PbO (space group P63/mmc)
functional: optB88-vdW
remark: doubtful: the result may have an error that comes from the set-up or the analysis; without LO-TO splitting
highest-frequency Γ mode without LO–TO splitting: 378 1/cm